Computed values

When brittle cleavage along a (111) sheet of La solutes occupying Cu lattice sites in cubic copper (Cu) [No. 225] (La areal density 4.52 nm⁻², i.e. 1 per 4 in-plane primitive cells, uncharged cell, interlayer spacing 2.06 Å at the cut) is calculated with RPBE on rescaled r²SCAN geometries (remark: the same calculation in r2SCAN missed its lab check; the guests by themselves already part the crystal), the change in the relaxed work of separation per La atom (its segregation energy from the crystal to the new surface, negative if it embrittles) is -1.68 eV and the relative change in the relaxed work of separation (from the pure crystal's) is -51.9 %.